Computed values

crystal	symmetry	functional	NN U–Cl separation [Å]	NN K–Cl separation [Å]	NN Hg–Cl separation [Å]
K2HgUCl6	R3	r2SCAN+U	2.64	3.14	3.63